At the HSE06-D3(BJ)//r2SCAN+rVV10 level, the reaction Ge-H* + Hf(NMe2)4 → Ge-Hf(NMe2)3* + HNMe2 (Hf(NMe2)4 = tetrakis(dimethylamido)hafnium) on H-terminated Si₀.₅Ge₀.₅(100)-(2×1) (one H per dimer atom) (1.22 nm² cell) (remark: r2SCAN+rVV10 missed its lab check on barriers; one random arrangement of the alloy) shows a transition-state energy relative to the adsorbed state of 0.33 eV and an apparent barrier (transition state vs. separated reactants) of -0.50 eV.